Simulation summary

Within r²SCAN, tetragonal Li2MnPt2 (I4/mmm) is found to have a formation enthalpy of -0.58 eV/atom.
Within r²SCAN, RaIn2Po4 (I422) is found to have a formation enthalpy of -0.76 eV/atom.